Relaxed structures from a DFT study of the reaction O-H* + GeCl4 → O-GeCl3* + HCl (first ligand exchange) on hydroxylated monoclinic HfO2(-111), with 2.3 terminal OH and 2.3 bridging OH per nm²

They can include metastable forms, forms that only their symmetry keeps from distorting, and reference structures, such as a clean host or a free molecule. Many lattices were held, and may come from another functional. Learned potentials proposed many of the starting structures, and made any amorphous part.

A slab (4 Cl, 1 Ge, 12 H, 36 Hf and 78 O atoms), relaxed in r2SCAN+rVV10 with the first 45 atoms held:
131
Lattice="11.8704 0 0 -4.9449 11.0328 0 0 0 27.5" pbc="T T F"
H 5.751 0.775 6.004
H 0.148 4.439 6
H 6.411 8.122 6.001
O 6.536 0.742 6.556
O 0.933 4.409 6.553
O 7.196 8.091 6.554
H 7.313 2.317 6.789
H 1.708 5.995 6.787
H -3.897 9.674 6.787
O 7.827 3.063 7.194
O 2.221 6.74 7.193
O -3.384 10.418 7.194
O 10.59 0.437 7.717
O 4.985 4.115 7.717
O -0.62 7.793 7.717
O 4.18 0.523 7.891
O -1.425 4.201 7.891
O 4.84 7.878 7.891
O 1.743 1.992 8.309
Hf 9.5 2.307 8.263
O 8.008 5.67 8.308
Hf 3.895 5.984 8.263
O 2.403 9.348 8.307
Hf -1.71 9.662 8.263
Hf 6.26 0.164 8.485
O 8.253 0.694 8.528
Hf 3.756 2.563 8.468
Hf 0.655 3.841 8.484
O 2.648 4.372 8.528
Hf -1.849 6.241 8.467
Hf 6.92 7.519 8.484
O -2.957 8.05 8.527
Hf 4.416 9.918 8.467
Hf 0.508 0.409 8.787
Hf 6.774 4.087 8.787
Hf 1.168 7.764 8.787
O 5.817 2.115 9.188
O 0.213 5.793 9.187
O 6.478 9.47 9.187
O -0.555 2.245 9.378
O 5.71 5.923 9.378
O 0.105 9.6 9.378
O 8.502 3.201 9.728
O 2.897 6.879 9.728
O -2.708 10.556 9.728
O 3.697 2.765 10.429
O -1.909 6.431 10.432
O 4.365 10.12 10.439
O 6.61 0.147 10.789
O 1.003 3.827 10.778
O 7.273 7.524 10.799
O 0.208 0.289 10.94
O 6.466 3.978 10.938
O 0.861 7.656 10.939
Hf 5.496 1.982 11.289
Hf -0.108 5.65 11.288
Hf 6.142 9.34 11.291
Hf -0.273 2.276 11.542
O 4.222 0.413 11.598
O -1.379 4.085 11.621
Hf 5.993 5.963 11.572
O 4.884 7.773 11.611
Hf 0.385 9.634 11.569
O 9.624 1.673 11.669
O 4.025 5.367 11.689
O -1.604 9.038 11.68
Hf -2.683 10.868 11.742
Hf 8.508 3.487 11.751
Hf 2.906 7.179 11.754
Hf 8.354 0.118 11.989
Hf 2.753 3.8 11.971
Hf -2.843 7.451 11.971
O 1.76 1.801 12.335
O 8.028 5.463 12.339
O 2.425 9.156 12.344
O 7.232 1.95 12.496
O 1.635 5.636 12.488
O -3.973 9.317 12.555
O 4.536 2.999 12.824
O -1.06 6.676 12.826
O 5.225 10.348 12.861
O -0.298 2.499 13.578
O 6.004 6.267 13.605
O 0.353 9.881 13.597
O 8.801 3.51 13.916
O 3.198 7.21 13.931
O -2.396 10.916 13.915
O 2.398 3.658 14.047
O -3.199 7.31 14.057
O 3.083 11.031 14.064
Hf 1.463 1.702 14.494
Hf 7.732 5.342 14.492
Hf 2.102 9.045 14.49
O -0.012 5.049 14.704
Hf -3.604 9.287 14.658
O 5.571 1.383 14.755
Hf 7.574 1.917 14.81
Hf 4.482 3.228 14.785
Hf 1.981 5.603 14.781
Hf -1.118 6.872 14.789
Hf 5.156 10.585 14.824
O 6.496 3.752 14.948
O 6.297 8.762 14.893
O 0.284 0.072 15.047
Hf -1.268 3.467 15.038
O 0.887 7.437 14.989
Hf 4.972 7.171 15.11
Hf -0.622 10.851 15.128
O 4.048 5.221 15.333
O -1.615 8.887 15.311
O 9.661 1.564 15.415
O -2.335 5.331 15.546
O 3.914 9.064 15.507
O 3.233 1.732 15.567
O 0.418 2.719 16.094
O 6.726 6.331 16.064
O 1.111 10.039 16.074
H 0.934 3.478 16.485
H 1.608 10.777 16.52
O 7.293 1.316 16.728
O 1.7 5.017 16.707
H 8.064 1.321 17.303
H 2.474 5.027 17.279
Cl -3.677 8.474 17.349
O -1.331 10.827 17.281
H 3.014 0.518 17.505
H -1.661 9.999 17.659
Ge 6.899 6.583 17.837
Cl 4.69 7.165 17.8
Cl 7.584 4.546 18.177
Cl 7.051 7.14 19.959

A slab (4 Cl, 1 Ge, 12 H, 36 Hf and 78 O atoms), relaxed in r2SCAN+rVV10 with the first 45 atoms held:
131
Lattice="11.8704 0 0 -4.9449 11.0328 0 0 0 27.5" pbc="T T F"
H 5.751 0.775 6.004
H 0.148 4.439 6
H 6.411 8.122 6.001
O 6.536 0.742 6.556
O 0.933 4.409 6.553
O 7.196 8.091 6.554
H 7.313 2.317 6.789
H 1.708 5.995 6.787
H -3.897 9.674 6.787
O 7.827 3.063 7.194
O 2.221 6.74 7.193
O -3.384 10.418 7.194
O 10.59 0.437 7.717
O 4.985 4.115 7.717
O -0.62 7.793 7.717
O 4.18 0.523 7.891
O -1.425 4.201 7.891
O 4.84 7.878 7.891
O 1.743 1.992 8.309
Hf 9.5 2.307 8.263
O 8.008 5.67 8.308
Hf 3.895 5.984 8.263
O 2.403 9.348 8.307
Hf -1.71 9.662 8.263
Hf 6.26 0.164 8.485
O 8.253 0.694 8.528
Hf 3.756 2.563 8.468
Hf 0.655 3.841 8.484
O 2.648 4.372 8.528
Hf -1.849 6.241 8.467
Hf 6.92 7.519 8.484
O -2.957 8.05 8.527
Hf 4.416 9.918 8.467
Hf 0.508 0.409 8.787
Hf 6.774 4.087 8.787
Hf 1.168 7.764 8.787
O 5.817 2.115 9.188
O 0.213 5.793 9.187
O 6.478 9.47 9.187
O -0.555 2.245 9.378
O 5.71 5.923 9.378
O 0.105 9.6 9.378
O 8.502 3.201 9.728
O 2.897 6.879 9.728
O -2.708 10.556 9.728
O 3.701 2.77 10.432
O -1.906 6.452 10.435
O 4.366 10.12 10.434
O 6.608 0.15 10.785
O 1.008 3.831 10.78
O 7.277 7.517 10.794
O 0.208 0.291 10.941
O 6.469 3.978 10.938
O 0.861 7.656 10.939
Hf 5.49 1.981 11.294
Hf -0.115 5.657 11.29
Hf 6.154 9.336 11.293
Hf -0.267 2.28 11.537
O 4.221 0.413 11.605
O -1.382 4.087 11.596
Hf 5.994 5.963 11.553
O 4.884 7.77 11.603
Hf 0.386 9.639 11.573
O 9.628 1.673 11.674
Hf 8.513 3.482 11.742
O 4.025 5.368 11.689
Hf 2.902 7.181 11.744
O -1.594 9.037 11.685
Hf -2.69 10.854 11.754
Hf 8.356 0.113 11.979
Hf 2.759 3.802 11.977
Hf -2.849 7.469 11.991
O 1.77 1.798 12.338
O 8.037 5.464 12.334
O 2.425 9.157 12.337
O 7.233 1.947 12.497
O 1.631 5.639 12.494
O -3.968 9.311 12.544
O 4.543 2.995 12.842
O -1.074 6.668 12.844
O 5.206 10.332 12.848
O -0.276 2.554 13.561
O 6.019 6.27 13.587
O 0.369 9.895 13.602
O 8.816 3.518 13.899
O 3.201 7.217 13.911
O -2.384 10.907 13.945
O 2.418 3.676 14.055
O -3.212 7.312 14.096
O 3.087 11.024 14.063
Hf 1.469 1.705 14.482
Hf 7.762 5.332 14.455
Hf 2.103 9.052 14.489
O -0.009 5.059 14.739
O 5.579 1.397 14.795
Hf 7.585 1.914 14.792
Hf 4.488 3.235 14.811
Hf 1.978 5.61 14.787
Hf -1.121 6.875 14.809
O 6.294 8.734 14.842
Hf -3.595 9.3 14.76
Hf 5.161 10.577 14.806
O 0.244 0.103 14.915
O 6.522 3.76 14.928
Hf -1.257 3.463 15.037
Hf 4.962 7.189 15.033
O 0.898 7.438 14.988
Hf -0.614 10.847 15.151
O 4.061 5.265 15.346
O -1.574 8.864 15.308
O 9.672 1.563 15.389
O 3.921 9.046 15.52
O 3.234 1.747 15.565
O -2.352 5.307 15.57
O 0.421 2.71 16.089
O 6.651 6.211 16.118
O 1.143 10.046 16.078
H 0.945 3.463 16.483
H 1.634 10.777 16.53
O 7.349 1.355 16.731
O 1.722 4.987 16.708
H 8.159 1.316 17.249
H 2.507 4.96 17.264
Cl -3.833 9.154 17.276
O -1.327 10.835 17.279
H 3.159 0.647 17.404
H -2.002 10.132 17.461
Ge 6.143 5.676 17.677
Cl 5.274 3.718 17.853
Cl 4.556 7.111 18.01
Cl 7.644 5.797 19.142

A slab (4 Cl, 1 Ge, 12 H, 36 Hf and 78 O atoms), relaxed in r2SCAN+rVV10 with the first 45 atoms held:
131
Lattice="11.8704 0 0 -4.9449 11.0328 0 0 0 27.5" pbc="T T F"
H 5.751 0.775 6.004
H 0.148 4.439 6
H 6.411 8.122 6.001
O 6.536 0.742 6.556
O 0.933 4.409 6.553
O 7.196 8.091 6.554
H 7.313 2.317 6.789
H 1.708 5.995 6.787
H -3.897 9.674 6.787
O 7.827 3.063 7.194
O 2.221 6.74 7.193
O -3.384 10.418 7.194
O 10.59 0.437 7.717
O 4.985 4.115 7.717
O -0.62 7.793 7.717
O 4.18 0.523 7.891
O -1.425 4.201 7.891
O 4.84 7.878 7.891
O 1.743 1.992 8.309
Hf 9.5 2.307 8.263
O 8.008 5.67 8.308
Hf 3.895 5.984 8.263
O 2.403 9.348 8.307
Hf -1.71 9.662 8.263
Hf 6.26 0.164 8.485
O 8.253 0.694 8.528
Hf 3.756 2.563 8.468
Hf 0.655 3.841 8.484
O 2.648 4.372 8.528
Hf -1.849 6.241 8.467
Hf 6.92 7.519 8.484
O -2.957 8.05 8.527
Hf 4.416 9.918 8.467
Hf 0.508 0.409 8.787
Hf 6.774 4.087 8.787
Hf 1.168 7.764 8.787
O 5.817 2.115 9.188
O 0.213 5.793 9.187
O 6.478 9.47 9.187
O -0.555 2.245 9.378
O 5.71 5.923 9.378
O 0.105 9.6 9.378
O 8.502 3.201 9.728
O 2.897 6.879 9.728
O -2.708 10.556 9.728
O 3.704 2.79 10.431
O -1.906 6.459 10.443
O 4.372 10.119 10.438
O 6.614 0.148 10.776
O 1.003 3.843 10.788
O 7.287 7.519 10.807
O 0.209 0.287 10.948
O 6.47 3.983 10.94
O 0.862 7.655 10.94
Hf 5.487 1.988 11.293
Hf -0.134 5.673 11.33
Hf 6.159 9.328 11.292
Hf -0.264 2.288 11.537
Hf 0.388 9.638 11.535
O 4.215 0.421 11.573
O -1.387 4.083 11.6
Hf 6.001 5.973 11.551
O 4.879 7.774 11.595
O 9.63 1.664 11.673
Hf 8.513 3.476 11.741
O 4.03 5.374 11.703
Hf 2.9 7.176 11.747
O -1.594 9.048 11.698
Hf -2.695 10.87 11.742
Hf 8.359 0.108 11.978
Hf 2.754 3.804 11.984
Hf -2.804 7.448 12.036
O 1.763 1.823 12.324
O 8.034 5.462 12.346
O 2.422 9.156 12.34
O 7.229 1.938 12.486
O 1.635 5.634 12.513
O -3.972 9.295 12.569
O 4.535 2.996 12.848
O -1.08 6.649 12.897
O 5.22 10.315 12.871
O 0.394 9.961 13.549
O -0.28 2.542 13.568
O 6.033 6.325 13.588
O 8.802 3.483 13.874
O 3.199 7.233 13.911
O -2.422 10.956 13.872
O 8.036 0 14.064
O 2.42 3.666 14.083
O -3.191 7.31 14.165
Hf 7.761 5.321 14.446
Hf 1.464 1.716 14.495
Hf 2.096 9.066 14.49
O 5.594 1.427 14.747
Hf -3.595 9.327 14.697
Hf 7.587 1.925 14.777
Hf 4.479 3.222 14.824
O -0.022 5.079 14.79
Hf 1.959 5.622 14.795
Hf 5.155 10.587 14.827
O 6.512 3.78 14.946
O 0.897 7.469 14.944
O 0.261 0.095 15.008
Hf -1.265 3.463 15.048
Hf -1.134 6.883 15.015
Hf 4.944 7.193 15.023
O 6.296 8.755 14.97
Hf -0.612 10.867 15.018
O 4.079 5.28 15.333
O -1.597 9.029 15.276
O 9.667 1.561 15.409
O 9.469 5.213 15.535
O 3.897 9.061 15.529
O 3.253 1.668 15.569
O 0.418 2.716 16.092
O 1.056 10.095 16.072
O 6.628 6.234 16.175
H 0.938 3.468 16.496
H 1.577 10.834 16.489
O 7.319 1.347 16.713
O 1.756 4.959 16.697
O -3.684 8.649 16.832
H 7.523 7.94 16.884
H 8.119 1.298 17.245
H -2.835 8.258 17.174
H 2.521 4.944 17.278
Cl -1.123 7.079 17.517
Ge 5.99 5.535 17.632
Cl 5.097 3.584 17.747
Cl 4.439 6.999 18.024
Cl 7.461 5.601 19.136

A slab (4 Cl, 1 Ge, 12 H, 36 Hf and 78 O atoms), relaxed in r2SCAN+rVV10 with the first 45 atoms held:
131
Lattice="11.8704 0 0 -4.9449 11.0328 0 0 0 27.5" pbc="T T F"
H 5.751 0.775 6.004
H 0.148 4.439 6
H 6.411 8.122 6.001
O 6.536 0.742 6.556
O 0.933 4.409 6.553
O 7.196 8.091 6.554
H 7.313 2.317 6.789
H 1.708 5.995 6.787
H -3.897 9.674 6.787
O 7.827 3.063 7.194
O 2.221 6.74 7.193
O -3.384 10.418 7.194
O 10.59 0.437 7.717
O 4.985 4.115 7.717
O -0.62 7.793 7.717
O 4.18 0.523 7.891
O -1.425 4.201 7.891
O 4.84 7.878 7.891
O 1.743 1.992 8.309
Hf 9.5 2.307 8.263
O 8.008 5.67 8.308
Hf 3.895 5.984 8.263
O 2.403 9.348 8.307
Hf -1.71 9.662 8.263
Hf 6.26 0.164 8.485
O 8.253 0.694 8.528
Hf 3.756 2.563 8.468
Hf 0.655 3.841 8.484
O 2.648 4.372 8.528
Hf -1.849 6.241 8.467
Hf 6.92 7.519 8.484
O -2.957 8.05 8.527
Hf 4.416 9.918 8.467
Hf 0.508 0.409 8.787
Hf 6.774 4.087 8.787
Hf 1.168 7.764 8.787
O 5.817 2.115 9.188
O 0.213 5.793 9.187
O 6.478 9.47 9.187
O -0.555 2.245 9.378
O 5.71 5.923 9.378
O 0.105 9.6 9.378
O 8.502 3.201 9.728
O 2.897 6.879 9.728
O -2.708 10.556 9.728
O 3.713 2.794 10.428
O -1.908 6.463 10.439
O 4.375 10.13 10.441
O 6.62 0.148 10.79
O 1.005 3.848 10.773
O 7.291 7.525 10.811
O 0.201 0.287 10.948
O 6.471 3.98 10.941
O 0.86 7.66 10.945
Hf 5.495 1.981 11.292
Hf -0.12 5.662 11.292
Hf 6.159 9.334 11.295
O 4.214 0.419 11.54
Hf -0.269 2.291 11.529
O -1.392 4.083 11.576
Hf 6.001 5.972 11.554
O 4.883 7.769 11.566
Hf 0.375 9.649 11.581
O 9.631 1.658 11.699
O 4.04 5.373 11.714
Hf 2.904 7.183 11.748
O -1.598 9.04 11.699
Hf -2.694 10.874 11.732
Hf 8.51 3.474 11.751
Hf 8.354 0.104 11.99
Hf 2.761 3.809 11.966
Hf -2.836 7.464 12.029
O 1.759 1.835 12.297
O 8.026 5.455 12.347
O 2.418 9.155 12.349
O 7.227 1.938 12.512
O 1.637 5.641 12.495
O -3.968 9.315 12.582
O 4.54 2.974 12.846
O -1.093 6.617 12.859
O 5.195 10.258 12.887
O -0.271 2.587 13.552
O 6.046 6.363 13.595
O 0.399 9.998 13.597
O -2.366 10.986 13.823
O 8.814 3.502 13.904
O 3.236 7.24 13.906
O 2.437 3.69 14.051
O -3.234 7.295 14.143
O 3.087 11.026 14.08
Hf 1.479 1.738 14.451
Hf 7.773 5.333 14.464
Hf 2.091 9.067 14.473
Hf -3.531 9.383 14.73
O 0.235 0.144 14.834
Hf 7.558 1.897 14.811
Hf 4.494 3.225 14.815
O 0.015 5.044 14.772
Hf 2.001 5.62 14.778
Hf -1.113 6.838 14.845
Hf 5.169 10.591 14.835
O 5.561 1.384 14.853
O 6.519 3.76 14.934
O 0.924 7.442 14.905
Hf -1.256 3.455 15.047
O -1.5 8.834 15.018
Hf 4.988 7.207 15.058
Hf -0.742 10.848 15.146
O 6.388 8.795 15.166
O 9.669 1.556 15.42
O 4.092 5.297 15.352
O 3.91 9.05 15.523
O 3.229 1.758 15.562
O -2.359 5.263 15.587
O 0.427 2.687 16.093
O 6.658 6.188 16.153
O 0.965 9.959 16.179
O -2.568 10.378 16.424
H 0.957 3.439 16.479
H 1.492 10.691 16.596
O 7.334 1.251 16.736
O 1.767 4.973 16.693
H 1.944 0.081 16.874
H 0.159 8.537 17.121
H 8.153 1.202 17.239
H 2.557 4.945 17.242
Cl -0.496 7.5 17.615
Ge 6.107 5.589 17.672
Cl 5.224 3.641 17.833
Cl 4.554 7.047 18.069
Cl 7.618 5.69 19.139

A slab (4 Cl, 1 Ge, 12 H, 36 Hf and 78 O atoms), relaxed in r2SCAN+rVV10 with the first 45 atoms held:
131
Lattice="11.8704 0 0 -4.9449 11.0328 0 0 0 27.5" pbc="T T F"
H 5.751 0.775 6.004
H 0.148 4.439 6
H 6.411 8.122 6.001
O 6.536 0.742 6.556
O 0.933 4.409 6.553
O 7.196 8.091 6.554
H 7.313 2.317 6.789
H 1.708 5.995 6.787
H -3.897 9.674 6.787
O 7.827 3.063 7.194
O 2.221 6.74 7.193
O -3.384 10.418 7.194
O 10.59 0.437 7.717
O 4.985 4.115 7.717
O -0.62 7.793 7.717
O 4.18 0.523 7.891
O -1.425 4.201 7.891
O 4.84 7.878 7.891
O 1.743 1.992 8.309
Hf 9.5 2.307 8.263
O 8.008 5.67 8.308
Hf 3.895 5.984 8.263
O 2.403 9.348 8.307
Hf -1.71 9.662 8.263
Hf 6.26 0.164 8.485
O 8.253 0.694 8.528
Hf 3.756 2.563 8.468
Hf 0.655 3.841 8.484
O 2.648 4.372 8.528
Hf -1.849 6.241 8.467
Hf 6.92 7.519 8.484
O -2.957 8.05 8.527
Hf 4.416 9.918 8.467
Hf 0.508 0.409 8.787
Hf 6.774 4.087 8.787
Hf 1.168 7.764 8.787
O 5.817 2.115 9.188
O 0.213 5.793 9.187
O 6.478 9.47 9.187
O -0.555 2.245 9.378
O 5.71 5.923 9.378
O 0.105 9.6 9.378
O 8.502 3.201 9.728
O 2.897 6.879 9.728
O -2.708 10.556 9.728
O 3.697 2.765 10.429
O -1.909 6.431 10.432
O 4.365 10.119 10.439
O 6.61 0.146 10.789
O 1.003 3.827 10.778
O 7.273 7.524 10.799
O 0.208 0.289 10.94
O 6.466 3.978 10.938
O 0.862 7.656 10.939
Hf 5.496 1.982 11.289
Hf -0.107 5.65 11.288
Hf 6.142 9.34 11.291
Hf -0.273 2.276 11.542
O 4.223 0.413 11.598
O -1.378 4.085 11.622
Hf 5.993 5.963 11.572
O 4.884 7.772 11.612
Hf 0.385 9.634 11.57
O 9.624 1.674 11.668
O 4.025 5.367 11.69
O -1.604 9.038 11.679
Hf -2.683 10.869 11.741
Hf 8.508 3.486 11.752
Hf 2.907 7.179 11.754
Hf 8.354 0.119 11.989
Hf 2.754 3.8 11.971
Hf -2.843 7.451 11.971
O 1.76 1.802 12.335
O 8.028 5.463 12.34
O 2.426 9.156 12.345
O 7.232 1.95 12.496
O 1.635 5.636 12.488
O -3.973 9.317 12.554
O 4.537 2.999 12.823
O -1.059 6.676 12.826
O 5.225 10.35 12.861
O -0.298 2.499 13.578
O 6.004 6.264 13.607
O 0.355 9.881 13.596
O 8.8 3.51 13.917
O 3.199 7.21 13.931
O -2.395 10.916 13.915
O 2.399 3.658 14.046
O -3.199 7.31 14.058
O 3.083 11.031 14.065
Hf 1.463 1.702 14.494
Hf 7.733 5.343 14.494
Hf 2.103 9.045 14.491
O -0.011 5.049 14.704
Hf -3.604 9.287 14.658
O 5.572 1.382 14.754
Hf 7.574 1.917 14.813
Hf 4.482 3.228 14.784
Hf 1.982 5.603 14.781
Hf -1.117 6.873 14.789
Hf 5.156 10.585 14.823
O 6.296 8.762 14.887
O 0.283 0.073 15.045
Hf -1.267 3.466 15.038
O 6.497 3.753 14.953
O 0.889 7.436 14.99
Hf 4.973 7.17 15.111
Hf -0.621 10.851 15.128
O 4.049 5.22 15.332
O -1.615 8.886 15.312
O 9.662 1.564 15.415
O -2.334 5.332 15.547
O 3.915 9.064 15.509
O 3.234 1.732 15.565
O 0.419 2.719 16.093
O 6.732 6.337 16.068
O 1.111 10.038 16.075
H 0.936 3.478 16.484
H 1.607 10.773 16.524
O 7.294 1.318 16.73
O 1.702 5.013 16.706
H 8.063 1.321 17.308
H 2.477 5.016 17.277
Cl -3.689 8.502 17.346
O -1.327 10.832 17.281
H 3.017 0.522 17.503
H -1.657 10.005 17.662
Ge 6.905 6.597 17.839
Cl 4.691 7.157 17.801
Cl 7.601 4.567 18.191
Cl 7.054 7.171 19.957

A slab (4 Cl, 1 Ge, 12 H, 36 Hf and 78 O atoms), relaxed in r2SCAN+rVV10 with the first 45 atoms held:
131
Lattice="11.8704 0 0 -4.9449 11.0328 0 0 0 27.5" pbc="T T F"
H 5.751 0.775 6.004
H 0.148 4.439 6
H 6.411 8.122 6.001
O 6.536 0.742 6.556
O 0.933 4.409 6.553
O 7.196 8.091 6.554
H 7.313 2.317 6.789
H 1.708 5.995 6.787
H -3.897 9.674 6.787
O 7.827 3.063 7.194
O 2.221 6.74 7.193
O -3.384 10.418 7.194
O 10.59 0.437 7.717
O 4.985 4.115 7.717
O -0.62 7.793 7.717
O 4.18 0.523 7.891
O -1.425 4.201 7.891
O 4.84 7.878 7.891
O 1.743 1.992 8.309
Hf 9.5 2.307 8.263
O 8.008 5.67 8.308
Hf 3.895 5.984 8.263
O 2.403 9.348 8.307
Hf -1.71 9.662 8.263
Hf 6.26 0.164 8.485
O 8.253 0.694 8.528
Hf 3.756 2.563 8.468
Hf 0.655 3.841 8.484
O 2.648 4.372 8.528
Hf -1.849 6.241 8.467
Hf 6.92 7.519 8.484
O -2.957 8.05 8.527
Hf 4.416 9.918 8.467
Hf 0.508 0.409 8.787
Hf 6.774 4.087 8.787
Hf 1.168 7.764 8.787
O 5.817 2.115 9.188
O 0.213 5.793 9.187
O 6.478 9.47 9.187
O -0.555 2.245 9.378
O 5.71 5.923 9.378
O 0.105 9.6 9.378
O 8.502 3.201 9.728
O 2.897 6.879 9.728
O -2.708 10.556 9.728
O 3.703 2.771 10.433
O -1.902 6.451 10.432
O 4.362 10.128 10.439
O 6.618 0.144 10.793
O 1.009 3.831 10.776
O 7.27 7.525 10.795
O 0.208 0.295 10.944
O 6.468 3.978 10.941
O 0.863 7.654 10.937
Hf 5.498 1.981 11.293
Hf -0.111 5.655 11.29
Hf 6.135 9.344 11.306
Hf -0.268 2.282 11.538
Hf 0.39 9.635 11.543
O 4.225 0.414 11.596
O -1.386 4.092 11.588
Hf 5.992 5.971 11.559
O 4.876 7.767 11.594
O 9.633 1.674 11.691
Hf 8.512 3.49 11.744
O 4.025 5.363 11.691
O -1.598 9.042 11.67
Hf -2.692 10.864 11.742
Hf 2.905 7.17 11.759
Hf 8.372 0.106 12.006
Hf 2.756 3.8 11.978
Hf -2.847 7.47 11.974
O 1.775 1.806 12.337
O 8.028 5.482 12.324
O 2.414 9.146 12.359
O 7.241 1.945 12.501
O 1.628 5.627 12.499
O -3.978 9.312 12.542
O 4.542 2.999 12.838
O -1.063 6.679 12.843
O 5.194 10.303 12.882
O -0.256 2.597 13.552
O 6.004 6.292 13.6
O 0.341 9.872 13.58
O 8.808 3.541 13.891
O 3.203 7.18 13.93
O -2.377 10.893 13.893
O 2.435 3.672 14.076
O -3.176 7.351 14.076
O 3.071 11.015 14.091
Hf 1.473 1.71 14.485
Hf 7.749 5.35 14.459
Hf 2.114 9.032 14.497
O 5.583 1.386 14.732
O -0.011 5.089 14.74
Hf -3.628 9.329 14.697
O 0.244 0.121 14.827
Hf 7.587 1.931 14.783
Hf 4.491 3.214 14.802
Hf 1.986 5.61 14.806
Hf -1.118 6.887 14.808
O 6.506 3.754 14.938
Hf 5.132 10.588 14.892
Hf -1.259 3.484 15.022
O 0.885 7.454 15.004
O 6.301 8.766 14.958
Hf -0.601 10.839 15.049
Hf 4.995 7.15 15.128
O 9.654 1.607 15.348
O 4.062 5.241 15.417
O -1.646 8.927 15.458
O 3.891 9.001 15.498
O 3.258 1.665 15.565
O -2.343 5.336 15.552
O 6.743 6.277 16.024
O 0.415 2.712 16.073
O 1.066 10.067 16.091
H 0.929 3.453 16.496
H 1.589 10.817 16.492
O 7.311 1.323 16.704
O 1.696 5.011 16.725
H 7.037 6.227 16.947
O -3.753 9.32 16.968
H -2.92 8.872 17.204
H 8.083 1.256 17.276
H 2.47 4.978 17.294
Cl 5.667 10.746 17.538
Cl 5.005 7.655 18.008
Ge 6.858 8.896 18.248
Cl 8.089 7.043 18.719
Cl 7.113 9.755 20.187

A slab (4 Cl, 1 Ge, 12 H, 36 Hf and 78 O atoms), relaxed in r2SCAN+rVV10 with the first 45 atoms held:
131
Lattice="11.8704 0 0 -4.9449 11.0328 0 0 0 27.5" pbc="T T F"
H 5.751 0.775 6.004
H 0.148 4.439 6
H 6.411 8.122 6.001
O 6.536 0.742 6.556
O 0.933 4.409 6.553
O 7.196 8.091 6.554
H 7.313 2.317 6.789
H 1.708 5.995 6.787
H -3.897 9.674 6.787
O 7.827 3.063 7.194
O 2.221 6.74 7.193
O -3.384 10.418 7.194
O 10.59 0.437 7.717
O 4.985 4.115 7.717
O -0.62 7.793 7.717
O 4.18 0.523 7.891
O -1.425 4.201 7.891
O 4.84 7.878 7.891
O 1.743 1.992 8.309
Hf 9.5 2.307 8.263
O 8.008 5.67 8.308
Hf 3.895 5.984 8.263
O 2.403 9.348 8.307
Hf -1.71 9.662 8.263
Hf 6.26 0.164 8.485
O 8.253 0.694 8.528
Hf 3.756 2.563 8.468
Hf 0.655 3.841 8.484
O 2.648 4.372 8.528
Hf -1.849 6.241 8.467
Hf 6.92 7.519 8.484
O -2.957 8.05 8.527
Hf 4.416 9.918 8.467
Hf 0.508 0.409 8.787
Hf 6.774 4.087 8.787
Hf 1.168 7.764 8.787
O 5.817 2.115 9.188
O 0.213 5.793 9.187
O 6.478 9.47 9.187
O -0.555 2.245 9.378
O 5.71 5.923 9.378
O 0.105 9.6 9.378
O 8.502 3.201 9.728
O 2.897 6.879 9.728
O -2.708 10.556 9.728
O 3.698 2.763 10.428
O -1.908 6.434 10.432
O 4.364 10.123 10.44
O 6.612 0.146 10.79
O 1.003 3.827 10.776
O 7.273 7.525 10.799
O 0.207 0.288 10.941
O 6.467 3.978 10.938
O 0.862 7.657 10.938
Hf 5.499 1.981 11.287
Hf -0.108 5.65 11.288
Hf 6.14 9.341 11.291
Hf -0.274 2.277 11.541
O 4.225 0.412 11.598
O -1.381 4.086 11.615
Hf 5.995 5.964 11.573
O 4.885 7.771 11.61
Hf 0.386 9.634 11.569
O 9.624 1.674 11.676
O 4.026 5.365 11.689
O -1.602 9.038 11.681
Hf -2.683 10.868 11.741
Hf 8.507 3.488 11.753
Hf 2.907 7.176 11.752
Hf 8.353 0.12 11.997
Hf 2.752 3.799 11.967
Hf -2.843 7.451 11.971
O 1.763 1.8 12.332
O 8.028 5.465 12.34
O 2.428 9.154 12.344
O 7.232 1.951 12.5
O 1.635 5.635 12.486
O -3.972 9.318 12.555
O 4.538 2.996 12.819
O -1.059 6.675 12.827
O 5.219 10.345 12.863
O -0.283 2.523 13.571
O 6.004 6.262 13.609
O 0.36 9.881 13.599
O 8.797 3.523 13.92
O 3.201 7.205 13.928
O -2.389 10.917 13.914
O 2.402 3.66 14.043
O -3.196 7.311 14.06
O 3.068 11.024 14.079
Hf 1.461 1.704 14.491
Hf 7.734 5.345 14.499
Hf 2.113 9.036 14.484
O -0.011 5.051 14.706
Hf -3.601 9.287 14.659
O 5.571 1.387 14.776
Hf 7.591 1.922 14.826
Hf 4.481 3.23 14.775
Hf 1.981 5.602 14.781
Hf -1.115 6.872 14.79
Hf 5.158 10.58 14.827
O 6.302 8.756 14.891
O 0.289 0.071 15.037
Hf -1.267 3.465 15.04
O 6.495 3.753 14.958
O 0.89 7.437 14.99
Hf 4.975 7.168 15.115
Hf -0.62 10.853 15.119
O 9.686 1.548 15.342
O 4.05 5.219 15.335
O -1.611 8.891 15.317
O 3.916 9.052 15.509
O 3.23 1.735 15.567
O -2.332 5.335 15.552
O 0.419 2.717 16.091
O 6.732 6.335 16.076
O 1.123 10.034 16.081
H 0.936 3.474 16.486
H 1.648 10.716 16.55
O 1.702 5.012 16.706
O 7.432 1.489 16.779
H 2.478 5.019 17.276
Cl -3.683 8.506 17.347
O -1.294 10.85 17.291
H 6.746 1.838 17.354
H 2.999 0.51 17.47
H -1.613 10.011 17.656
Ge 6.902 6.607 17.848
Cl 4.689 7.158 17.808
Cl 7.595 4.577 18.212
Cl 7.054 7.192 19.962
